| compound | case | functional | remark | result |
|---|---|---|---|---|
| (101) surface of α-cristobalite SiO2 at a coverage of 4.9 NH2 nm⁻² | reaction N-H* + GaMe3 → N-GaMe2* + CH4 (first ligand exchange), 1.63 nm² cell | transition-state theory on HSE06-D3(BJ)//r2SCAN+rVV10 | r2SCAN+rVV10 missed its lab check on barriers; the surface is metastable, as it has a lower form | log10 of the barrier-crossing rate in s⁻¹ per vacant site from the gas phase at 200 °C and 1 Torr -2.7; log10 of the barrier-crossing rate in s⁻¹ per vacant site from the gas phase at 300 °C and 1 Torr -2.2; log10 of the barrier-crossing rate in s⁻¹ per vacant site from the gas phase at 400 °C and 1 Torr -1.8; lg(k/s⁻¹) for passage over the barrier from the adsorbed state at 100 °C -5.5; lg(k/s⁻¹) for passage over the barrier from the adsorbed state at 200 °C -1.7; lg(k/s⁻¹) for passage over the barrier from the adsorbed state at 300 °C 0.8 |
| unpassivated, adsorbate-free Ge(001) surface, 2×1 | reaction B2H6(g) → BH3* + BH3* (dissociative adsorption; the two halves go to neighbouring atoms of two dimers in one row) at whichever two nearby dimer atoms give the lowest path (bare Ge and bare Ge), 2.56 nm² cell | transition-state theory on RPBE//r2SCAN+rVV10 | r2SCAN+rVV10 missed its lab check on barriers | log10 r (r in s⁻¹ per free site), from the gas phase at 1 Torr and 300 °C -6.9; log10 r (r in s⁻¹ per free site), from the gas phase at 1 Torr and 400 °C -5.4; log10 r (r in s⁻¹ per free site), from the gas phase at 1 Torr and 500 °C -4.3 |
| otherwise H-covered Si(001)-2×1 | reaction SiF4(g) → SiF3* + F* (dissociative adsorption) at neighbouring atoms of two dimers in one row (bare Si and bare Si), 2.36 nm² cell | transition-state theory on HSE06-D3(BJ)//r2SCAN+rVV10 | r2SCAN+rVV10 missed its lab check on barriers | log10 r (r in s⁻¹ per free site), from the gas phase at 1 Torr and 400 °C 0.4; log10 r (r in s⁻¹ per free site), from the gas phase at 1 Torr and 600 °C 1.0; log10 r (r in s⁻¹ per free site), from the gas phase at 1 Torr and 800 °C 1.3; log10 r (r in s⁻¹ per free site), from the gas phase at 1 Torr and 1000 °C 1.6; common logarithm of the rate constant in s⁻¹ for the adsorbed reactant to cross the barrier at 400 °C 8.4; common logarithm of the rate constant in s⁻¹ for the adsorbed reactant to cross the barrier at 600 °C 9.2 |